Computed values

regular network O atom close to the interface of amorphous Al2O3 on amorphous In3GaZn2O8, 6.8 Å into the amorphous In3GaZn2O8 from interface 1, total charge +1, reaction: O-H → H on another O, sought towards the channel's middle
functional: HSE06
remark: one path at one site in one model; the start is hardly a minimum; not checked against measurements
barrier for the forward reaction: 0.01 eV

LiBi (P4/mmm), structure optimized with r2SCAN
functional: PBEsol + Boltzmann transport with a constant mean free path
remark: the same calculation in r2SCAN missed its lab check; a component's sign depends on the scattering that is assumed; so anisotropic that a polycrystal's value can lie far from the mean
weak-field ordinary Hall coefficient at 295 K with the magnetic field along the a axis: 1.38 ×10⁻¹⁰ m³/C
low-field ordinary Hall coefficient RH at 295 K for B ∥ c: -0.430 ×10⁻¹⁰ m³/C
ordinary ⟨RH⟩ (295 K, B → 0, orientation average): 0.779 ×10⁻¹⁰ m³/C

hydroxylated wurtzite ZnO(0001), OH_br density = 5.6 nm⁻² (br = bridging), reaction O-H* + Sn(OMe)4 → O-Sn(OMe)3* + MeOH (first ligand exchange), periodic surface cell, 1.08 nm²
functional: ωB97M-V//r²SCAN+rVV10
remark: not checked against measurements; the polar slab has an unscreened field
ΔE_rxn from the separated reactants to the separated products: -1.92 eV
reaction energy at the most stable site found, from separated reactants to separated products: -2.07 eV
E(adsorbed products) − E(separated reactants), before desorption: -2.60 eV
energy of desorption of the gaseous product: 0.67 eV

hexagonal gallium nitride, P–F complex (P(N)–F(i)), charge 0, spin 1/2, about Cs symmetry, nucleus: F with 1 P at 2.07 Å, 3 Ga at 2.08 to 2.11 Å and 2 N at 2.36 Å, part of the defect, 2.07 Å from the atom with the most spin
functional: r²SCAN on HSE06 geometries
remark: this charge is never the stable one
integrated spin magnetization in the atom's Voronoi volume: 0.132 electrons

gas-phase dissociative ionization e⁻ + Ph → C6H4 (SMILES c1ccccc#1) + H⁺ + 2 e⁻, parent molecule: phenyl radical
functional: ωB97M-V//ωB97X-D3(BJ)
remark: not checked against measurements
thermochemical onset at 0 K: 17.08 eV

amorphous InGaZnO4, O atom (bonded to 1 In, 1 Ga and 2 Zn; 3.17 Å from the defect) at interstitial H (charge -1; as a hydroxyl; nearest metals Zn at 2.4 Å, In at 2.6 Å, In at 2.6 Å, Zn at 2.8 Å and In at 3.2 Å)
functional: HSE06 on r²SCAN geometries
remark: such values missed their lab check; a learned potential made the glass; it may ionize in a larger cell; metals trap two of the electrons, and in HSE06 such forms are almost never as stable as charge +1; includes a lasting rearrangement of the glass
NQCC C_Q for ¹⁷O: -1.46 MHz

wurtzite Al0.75Sc0.25N with 18.8% Be on the cation sublattice compensated by V_N on 6.25% of N sites, stress-free, one Al27Sc12Be9N45 SQS, homogeneous ferroelectric reversal along the path through the layered-hexagonal nonpolar reference
functional: r²SCAN+rVV10
mean distance moved by the anions relative to the cations: 0.893 Å
effective charge of an anion over its travel: -2.97 e

cobalt monosilicide (P213), free-standing 1.1 nm thick (100) film, 20 atomic planes, top and bottom both Co/Si-terminated, each 0.87 Å from the next Co/Si layer inward as cut, ordered overlayer of 5.2 O adatoms per nm² on the upper surface
functional: PBEsol on rescaled r²SCAN geometries
largest atomic moment, m_max: 0.53 Bohr magnetons
lowest site magnetic moment (largest moment taken as positive): -0.01 Bohr magnetons
sum of local magnetic moments per 21-atom cell: 0.86 Bohr magnetons

H in the Σ = 5 (310) symmetric tilt boundary of fcc Ir, tilt axis [001], interstitial dopant, areal concentration 4.28×10¹⁸ m⁻²
functional: r²SCAN + Landauer transport
remark: this method missed its lab check on pure metals' clean boundaries; may not be converged
excess specific resistance relative to the clean boundary: 0.017 fΩ m²
areal resistance: 0.806 fΩ m²
mean electron reflectance: 62.2 %
G/A (Landauer): 0.7716 ×10¹⁵ S/m²

amorphous AlF3, reaction Al* + 3 F* + 2 PMe3(g) → Al vacancy + AlF3(PMe3)2(g) at a top Al atom (originally bonded to 5 F), 1.39 nm² cell
functional: rev-vdW-DF2//r²SCAN+rVV10
remark: not checked against measurements; one site of one small amorphous model
overall reaction energy per atom removed: 1.62 eV

monoclinic hafnium oxide, interstitial Ta atom (Ta(i)), overall spin moment 1 μB when the defect charge is -2, 0 μB when it is -3
functional: HISS
remark: one charge is never the lowest (negative U); the carrier changes its orbital on the way; such barriers missed their lab check, and real ones can be far lower
classical electron capture barrier at charge -2 from the configuration coordinate diagram: 0.16 eV
nonradiative electron capture barrier in the Marcus approximation, charge state -2 before capture: 0.10 eV

unsupported w-AlN(11-20) film (P6_3mc, 10 cation layers), each surface carrying 3 added HF per 27 Å²
functional: one-shot HSE06 on r²SCAN+rVV10 orbitals and geometries
remark: not checked against measurements; sensitive to the arrangement of H; the k-mesh can miss a band edge
χ (bulk CBM, two-surface average): 2.10 eV

iridium monosilicide (Pnma), randomly placed Ir vacancies, 3.0 defects per 100 lattice sites, i.e. 6% of the Ir sublattice
functional: PBEsol
smallest nearest-neighbour separation between iridium atoms: 2.78 Å
shortest Ir–Si distance: 2.32 Å
smallest nearest-neighbour separation between silicon atoms: 2.39 Å

amorphous In-Ga-Zn oxide (In:Ga:Zn = 3:1:2), O atom (bonded to 2 In and 1 Zn; to 2 In and 2 Zn without the defect; 2.70 Å from the defect) at an O vacancy holding two H (charge +2; as one H on metal and a hydroxyl; the missing O was bonded to 1 In, 1 Ga and 2 Zn; nearest metals Zn at 1.7 Å, Ga at 2.0 Å, Zn at 2.1 Å, In at 3.0 Å and Ga at 3.4 Å)
functional: LAK on r²SCAN geometries
remark: such values missed their lab check; a learned potential made the glass; includes a lasting rearrangement of the glass
NQCC C_Q for ¹⁷O: 3.70 MHz

an isolated pair of neutral Ne and Sr atoms, lowest electronic state found, relative to the separate atoms
functional: scalar-relativistic PBE0
remark: not checked against measurements
energy relative to the separated atoms at R = 0.5 Å: 801.8 eV
energy relative to the separated atoms at R = 0.6 Å: 468.1 eV
energy relative to the separated atoms at R = 0.7 Å: 274.6 eV
energy relative to the separated atoms at R = 0.8 Å: 165.3 eV
energy relative to the separated atoms at R = 0.9 Å: 104.3 eV
energy relative to the separated atoms at R = 1 Å: 68.71 eV

reactant complex of the gas-phase ligand exchange Al(CH3CH(CH3)O)(CH3)2 + AlH3 → AlH(CH3)2 + AlH2(CH3CH(CH3)O), multiplicity: singlet
functional: ωB97X-D3(BJ)
distance between the Al and O atoms that become bonded in the reaction: 3.60 Å
Mayer bond order of the new Al–O bond made by the reaction: 0.00

cubic diamond (carbon), substitutional Cl dopant (Cl(C)), charge +2, spin 1/2, about C3v symmetry, nucleus: C with 4 C at 1.48 to 1.55 Å, 1.48 Å from the atom with the most spin, mean of 3 alike
functional: r²SCAN on HSE06 geometries
remark: in a test radical the isotropic part was over 25% off the all-electron value
¹³C Fermi contact term a: -20.4 MHz
axial component b of the carbon-13 hyperfine tensor (A∥ = a + 2b): 0.91 MHz

P* on Al-terminated Al3Ta(110) (* = surface-bound atom)
functional: RPBE//rev-vdW-DF2
remark: the same calculation in rev-vdW-DF2 missed its lab check
formation energy w.r.t. PH3(g) + H2(g): -0.61 eV

the reaction HCOOH* + F* → HCOO* + HF* on Rh(111)
functional: RPBE//rev-vdW-DF2
remark: a lower minimum lies just before the saddle; the top lies below the separated reactants or products
activation energy Ea (reference: reactants adsorbed separately): -0.22 eV

cassiterite (tin dioxide), substitutional Hf on the Sn site (Hf(Sn)), neutral defects, 1 × 10²⁰ cm⁻³, directionally averaged
functional: HSE06 (partly with r²SCAN force constants) + T-matrix and Boltzmann transport
remark: the same calculation in r2SCAN missed its lab check
lattice contribution to the thermal conductivity at 200 K: 60.8 W/m·K
lattice contribution to the thermal conductivity at 400 K: 28.9 W/m·K
lattice contribution to the thermal conductivity at 600 K: 19.0 W/m·K

an antiparallel bilayer of PtS2 midway between AbC AcB and AbC BaC stacking, at +2% biaxial strain, sites lettered from the bottom, anions in capitals
functional: HSE06-D3(BJ) on r²SCAN+rVV10 geometries
remark: not checked against measurements; sensitive to the layer spacing, which this method didn't relax
energy referenced to the AbC AcB stacking order: 38.64 meV per unit cell

oxygen vacancy near the Al2O3/Al0.25Ga0.75N(0001) interface, amorphous Al2O3 on Al0.25Ga0.75N(0001) (Ga face), interface no. 1, 4.8 Å from the interface into the Al2O3, site with 3 Al nearest neighbours
functional: TASK
remark: one site in one model; a nearby site is lower; a lower state of another sort isn't counted; not converged with the cell's size; a lower structure may be missing; the same calculation in HSE06 missed its lab check
U_eff (q = +1): 0.58 eV

the reaction CH3OH* → CH3* + OH* on Mo(111)
functional: optB88-vdW//rev-vdW-DF2
remark: the same calculation in rev-vdW-DF2 missed its lab check
activation barrier relative to the adsorbed reactant: 0.98 eV
ETS − E(gas-phase reactant): 0.05 eV

cristobalite-like germanium diselenide (I-42d), substitutional Mg on the Ge site (Mg(Ge))
functional: r²SCAN+rVV10 with HSE06 band edges + a polaron self-interaction correction
remark: a charge may not be stable
zero-phonon line (ZPL) for electron capture at q = -1: 1.45 eV
Franck-Condon shift dFC for capture of an electron by a center of charge -1: 0.35 eV
avg. phonon energy (e⁻ capture at q = -1): 23 meV
HR factor S, lower limit (e⁻ capture, charge state -1): 14.9
classical barrier for electron capture by multiphonon emission at a center of charge -1: 0.89 eV
FWHM at room temperature of the luminescence from electron capture by a centre of charge -1: 0.32 eV

gaseous MoCp2(NH2)2⁻, doublet, anion of: diamidobis(cyclopentadienyl)molybdenum
functional: PBE0-D3(BJ)//ωB97X-D3(BJ)
remark: a ground state's spin is unsure
electronic energy of the quartet relative to the doublet: 0.06 eV

gas-phase dissociative electron attachment e⁻ + TiCp(OH)3 → Ti(OH)3 + Cp⁻
functional: PBE0-D3(BJ)//ωB97X-D3(BJ)
remark: not checked against measurements
thermochemical onset at 0 K: 1.14 eV

gas-phase reaction SiF3(NiPr2) → SiHF3 + iPrN=CMe2
functional: CCSD(T)//PBE0-D3(BJ)
remark: not checked against measurements
reaction enthalpy at 298 K: 140.6 kJ mol⁻¹

isolated system of one neutral copper atom and one neutral palladium atom, lowest-energy electronic solution found, vs. two non-interacting atoms
functional: scalar-relativistic PBE0
remark: not checked against measurements
energy relative to the separated atoms at R = 0.7 Å: 589.6 eV
energy relative to the separated atoms at R = 0.8 Å: 347.9 eV
energy relative to the separated atoms at R = 0.9 Å: 214.2 eV
energy relative to the separated atoms at R = 1 Å: 134.1 eV
energy relative to the separated atoms at R = 1.1 Å: 84.18 eV
energy relative to the separated atoms at R = 1.2 Å: 52.90 eV

interstitial H in amorphous In-Ga oxide (In:Ga = 1:5), mean over samples
functional: HISS + transition-state theory with r²SCAN prefactors
remark: a learned potential made the glass; the activation energy is too high, to judge by measurements
log10 of the defect diffusion coefficient in cm²/s for charge state +1 at 100 °C: -20.7
log10 of the defect diffusion coefficient in cm²/s for charge state +1 at 200 °C: -16.5
log10 of the defect diffusion coefficient in cm²/s for charge state +1 at 300 °C: -13.8
log10 of the defect diffusion coefficient in cm²/s for charge state +1 at 400 °C: -11.9

H_i near the a-HfO2/a-InGaZn4O7 interface, host a-InGaZn4O7, depth from interface 2: 3.9 Å, bonded neighbors: 1 O at q = +1, 2 Zn at q = -1, Fermi level: VBM of a-InGaZn4O7, reservoir: H2 molecules
functional: r²SCAN
remark: one site in one model; not checked against measurements
E_f (q = +1): -2.29 eV
E_f (q = -1): 2.84 eV

gaseous NHBr2, name: dibromoamine
functional: binary-encounter-Bethe (BEB) theory on Hartree-Fock orbitals with an ωB97M-V threshold
remark: not checked against measurements
total electron ionization cross section at 70 eV: 9.88 Å²
total electron ionization cross section at 100 eV: 9.40 Å²
total electron ionization cross section at 200 eV: 7.22 Å²
total electron ionization cross section at 500 eV: 4.12 Å²
total electron ionization cross section at 1000 eV: 2.47 Å²

amorphous form of Ga2O3, O atom (neighbours Ga at 1.90 Å (which has 4 O), Ga at 1.91 Å (4 O), Ga at 1.96 Å (5 O); 2.48 Å from the defect) at an O vacancy (charge +2; the missing O was bonded to 3 Ga; nearest metals Ga at 2.3 Å, Ga at 2.4 Å, Ga at 2.7 Å, Ga at 3.0 Å and Ga at 3.3 Å), smeared by 1 eV, energy axis anchored to the peak position measured for ZnO
functional: r²SCAN with half a core hole
remark: not checked against measurements; a learned potential made the glass
absolute height of the 1st of 3 peaks in the oxygen K-edge absorption spectrum: 1.18 Mb
maximum cross-section σ_max of O K-edge absorption peak 2 of 3: 1.18 Mb
σ_peak (O K-edge XAS, peak 3 of 3): 0.88 Mb